Ta3GaSi (space group Cmmm) by DFT (r2SCAN) → mass density 13.30 g cm⁻³, energy above the convex hull of competing phases 22 meV/atom, cohesion energy 6.80 eV atom⁻¹, DOS at EF 0.29 per eV per atom